Calculated properties

orthorhombic GeNSc₃ (Cmcm) was studied in r2SCAN meta-GGA, where its resistivity ρa at T = 300 K equals 21 μΩ-cm, its 300 K resistivity in the b direction equals 77 μΩ-cm and its c-axis resistivity at 300 K equals 160 μΩ-cm.
Measurements on TaSi2 (CrSi2 type, P6222) find a resistivity of 40.1 μΩ cm (single crystal, in the basal plane, 298 K) and a resistivity of 20.2 μΩ cm (single crystal, along c, 298 K). Within r2SCAN meta-GGA, tetragonal tantalum disilicide (TaSi₂) (I4/mmm) is found to have a resistivity ρa at T = 300 K of 8.9 μΩ-cm and a c-axis resistivity at 300 K of 12 μΩ-cm.
Within r2SCAN meta-GGA, PdAuBi2 (P-3m1) is found to have a resistivity ρa at T = 300 K of 14 μΩ-cm and a c-axis resistivity at 300 K of 25 μΩ-cm.
Within PBEsol+SOC, CoSbTe (Pmn21) is found to have a resistivity ρa at T = 300 K of 21 μΩ-cm, a 300 K resistivity in the b direction of 31 μΩ-cm and a c-axis resistivity at 300 K of 24 μΩ-cm.
Within PBEsol+SOC, hexagonal Hf₃N (P6₃22) is found to have a resistivity ρa at T = 300 K of 87 μΩ-cm and a c-axis resistivity at 300 K of 36 μΩ-cm.
FeAl3Si2 (Pbcn) was studied in r2SCAN meta-GGA, where its resistivity ρa at T = 300 K equals 120 μΩ-cm, its 300 K resistivity in the b direction equals 120 μΩ-cm and its c-axis resistivity at 300 K equals 42 μΩ-cm.
Within PBEsol+SOC, hexagonal PdSnY (P-62m) is found to have a resistivity ρa at T = 300 K of 42 μΩ-cm and a c-axis resistivity at 300 K of 22 μΩ-cm.
hexagonal Ag₂Ca₆Rh (P-62m) was studied in r2SCAN meta-GGA, where its resistivity ρa at T = 300 K equals 26 μΩ-cm and its c-axis resistivity at 300 K equals 24 μΩ-cm.
EuZn2As2 (P-3m1) was studied in DFT (PBEsol), where its resistivity ρa at T = 300 K equals 27 μΩ-cm and its c-axis resistivity at 300 K equals 100 μΩ-cm.
AlB2-type holmium diboride was studied in r2SCAN meta-GGA, where its resistivity ρa at T = 300 K equals 14 μΩ-cm and its c-axis resistivity at 300 K equals 15 μΩ-cm.
Within r2SCAN meta-GGA, MoSi2-type CuHf₂ (I4/mmm) is found to have a resistivity ρa at T = 300 K of 28 μΩ-cm and a c-axis resistivity at 300 K of 39 μΩ-cm.
Within r2SCAN meta-GGA, orthorhombic Sb₃TeY₄ (Pmmm) is found to have a resistivity ρa at T = 300 K of 20 μΩ-cm, a 300 K resistivity in the b direction of 20 μΩ-cm and a c-axis resistivity at 300 K of 21 μΩ-cm.
hexagonal BNi₄Tb (P6/mmm) was studied in r2SCAN meta-GGA, where its resistivity ρa at T = 300 K equals 30 μΩ-cm and its c-axis resistivity at 300 K equals 10 μΩ-cm.
Within r2SCAN meta-GGA, HfSn2 (P6222) is found to have a resistivity ρa at T = 300 K of 19 μΩ-cm and a c-axis resistivity at 300 K of 21 μΩ-cm.
Within r2SCAN meta-GGA, tetragonal As₂CaPd₂ (I4/mmm) is found to have a resistivity ρa at T = 300 K of 39 μΩ-cm and a c-axis resistivity at 300 K of 16 μΩ-cm.
rhombohedral CuNi₃ (R-3m) was studied in DFT (PBEsol), where its resistivity ρa at T = 300 K equals 2.2 μΩ-cm and its c-axis resistivity at 300 K equals 2.5 μΩ-cm.
orthorhombic B₄Fe₃Mn (Pmm2) was studied in DFT (PBEsol), where its resistivity ρa at T = 300 K equals 23 μΩ-cm, its 300 K resistivity in the b direction equals 38 μΩ-cm and its c-axis resistivity at 300 K equals 73 μΩ-cm.
tetragonal Ge₃IrSr (I4mm) was studied in PBEsol+SOC, where its resistivity ρa at T = 300 K equals 34 μΩ-cm and its c-axis resistivity at 300 K equals 22 μΩ-cm.
Within r2SCAN meta-GGA, Pd3Cu2Ag (P4/mmm) is found to have a resistivity ρa at T = 300 K of 3.6 μΩ-cm and a c-axis resistivity at 300 K of 4.8 μΩ-cm.
tetragonal CaPt₂Y (P4/mmm) was studied in r2SCAN meta-GGA, where its resistivity ρa at T = 300 K equals 6.9 μΩ-cm and its c-axis resistivity at 300 K equals 7.0 μΩ-cm.
tetragonal CaGe₂Mn₂ (I4/mmm) was studied in DFT (PBEsol), where its resistivity ρa at T = 300 K equals 71 μΩ-cm and its c-axis resistivity at 300 K equals 100 μΩ-cm.
rhombohedral CuNi (R-3m) was studied in DFT (PBEsol), where its resistivity ρa at T = 300 K equals 8.7 μΩ-cm and its c-axis resistivity at 300 K equals 19 μΩ-cm.
Measurements on Cu3Si (phase not stated) find a resistivity of 53 μΩ cm (film, 293 K). Cu3Si (Cmmm) was studied in r2SCAN meta-GGA, where its resistivity ρa at T = 300 K equals 7.1 μΩ-cm, its 300 K resistivity in the b direction equals 7.1 μΩ-cm and its c-axis resistivity at 300 K equals 6.1 μΩ-cm.
Within r2SCAN meta-GGA, hexagonal Hf₅Sb₃Zn (P6₃/mcm) is found to have a resistivity ρa at T = 300 K of 56 μΩ-cm and a c-axis resistivity at 300 K of 41 μΩ-cm.
hexagonal strontium digallide (SrGa₂) (P6/mmm) was studied in r2SCAN meta-GGA, where its resistivity ρa at T = 300 K equals 22 μΩ-cm and its c-axis resistivity at 300 K equals 54 μΩ-cm.
Within r2SCAN meta-GGA, orthorhombic LaMg₇Zn₅ (Imm2) is found to have a resistivity ρa at T = 300 K of 8.7 μΩ-cm, a 300 K resistivity in the b direction of 20 μΩ-cm and a c-axis resistivity at 300 K of 21 μΩ-cm.
Within PBEsol+SOC, tetragonal AlCaIr₂Ta (I-4m2) is found to have a resistivity ρa at T = 300 K of 47 μΩ-cm and a c-axis resistivity at 300 K of 33 μΩ-cm.
hexagonal AgSnTm (P6₃mc) was studied in r2SCAN meta-GGA, where its resistivity ρa at T = 300 K equals 22 μΩ-cm and its c-axis resistivity at 300 K equals 63 μΩ-cm.
tetragonal Te₂Y (P4/nmm) was studied in PBEsol+SOC, where its resistivity ρa at T = 300 K equals 20 μΩ-cm and its c-axis resistivity at 300 K equals 490 μΩ-cm.
RhAuZn2 (P4/mmm) was studied in PBEsol+SOC, where its resistivity ρa at T = 300 K equals 8.8 μΩ-cm and its c-axis resistivity at 300 K equals 6.8 μΩ-cm.
Within r2SCAN meta-GGA, rhombohedral Cu₂GaSr (R-3m) is found to have a resistivity ρa at T = 300 K of 10 μΩ-cm and a c-axis resistivity at 300 K of 98 μΩ-cm.
tetragonal In₃MgSr (I-4m2) was studied in r2SCAN meta-GGA, where its resistivity ρa at T = 300 K equals 16 μΩ-cm and its c-axis resistivity at 300 K equals 34 μΩ-cm.